| compound | system | theory | Bader charge of Ti (ground state) [e] | Bader charge of Ti (with the core hole, counting its charge) [e] |
|---|---|---|---|---|
| bare TiN(100) | surface Ti atom (bonded to 5 N, and to Cl of the adsorbate; level with the adsorbate-free surface's top heavy atom; one of 4 alike) beside intact adsorbed SnCl4, coverage 0.86 per nm² | r2SCAN on r2SCAN+rVV10 geometries | 1.88 | 1.50 |